Simulation summary

Sn3Mo3C4Ge2 [P3m1]
functional: r²SCAN+rVV10
formation energy from the elements: 0.55 eV/atom

HgSnS$_2$ (mercury tin sulfide) [P4/mmm]
functional: PW91
formation energy from the elements: -0.51 eV/atom

In2Ga2Se3Te [P3m1]
functional: SevenNet-0+D3(BJ) (machine-learned potential)
formation energy from the elements: -0.45 eV/atom

TiSiO4 [F-43m]
functional: GGA-PBE
remark: doubtful: it includes the strain energy of another functional's geometry
formation energy from the elements: -2.84 eV/atom

Ta$_2$NiP$_2$ (tantalum nickel phosphide) [P6$_3$/mmc]
functional: GGA-PBE
formation energy from the elements: -0.57 eV/atom

Ta$_4$NbN$_5$ (tantalum niobium nitride) [P-6m2]
functional: r²SCAN
formation energy from the elements: -1.36 eV/atom

strontium oxide [P4/nmm]
functional: PBE+D4
formation energy from the elements: -2.52 eV/atom
lab value: SrO (rock salt, Fm-3m): formation enthalpy -141 kcal/mol, or -3.06 eV/atom

Ba8As4OH2 [I4/mmm]
functional: MACE-MPA-0 (machine-learned potential)
formation energy from the elements: -1.16 eV/atom

BaPbO3 [Imma], started as Imma
functional: GGA-PBEsol
formation energy from the elements: -1.80 eV/atom

PbP (lead phosphide) [P4/mmm]
functional: GGA-PBEsol
formation energy from the elements: 0.58 eV/atom

SnWO5 [Amm2]
functional: r²SCAN
remark: doubtful: it includes the strain energy of another functional's geometry
formation energy from the elements: -1.95 eV/atom

Ta-Mo-Co compound TaMoCo$_4$ [P-6m2]
functional: GGA-PBEsol
formation energy from the elements: -0.15 eV/atom

Ni-Al compound Ni$_3$Al$_4$ [C2/m]
functional: GGA-PBE
remark: doubtful: it includes the strain energy of another functional's geometry
formation energy from the elements: -0.40 eV/atom

HgSnSeTe [Ima2]
functional: SevenNet-0 (machine-learned potential)
formation energy from the elements: -0.18 eV/atom

HfTaCN [R3m]
functional: PET-OMat-S (machine-learned potential)
formation energy from the elements: -1.17 eV/atom

Li-Ag-Pd compound Li$_2$AgPd [Fm-3m]
functional: RPBE
formation energy from the elements: -0.36 eV/atom

rhombohedral ZnBa2B6O12 [No. 148]
functional: SevenNet-0 (machine-learned potential)
formation energy from the elements: -2.57 eV/atom

ScGaP (scandium gallium phosphide) [P-62m]
functional: GGA-PBEsol
formation energy from the elements: -0.70 eV/atom

Au-Ga compound AuGa$_2$ [Fm-3m]
functional: WC
formation energy from the elements: -0.24 eV/atom

TlTaSe$_4$ (thallium tantalum selenide) [P-6m2]
functional: r²SCAN+D3(BJ)
formation energy from the elements: -0.28 eV/atom

LiTiV2O6 [Cm]
functional: GGA-PBEsol
formation energy from the elements: -2.55 eV/atom

LiInPI [R3m]
functional: LDA
remark: doubtful: it includes the strain energy of another functional's geometry
formation energy from the elements: -0.67 eV/atom

InAlO$_3$ (indium aluminum oxide) [R-3]
functional: MACE-MPA-0+D3(BJ) (machine-learned potential)
formation energy from the elements: -2.48 eV/atom

Al-Sn compound Al$_2$Sn [I4/mmm]
functional: GGA-PBE
formation energy from the elements: 0.16 eV/atom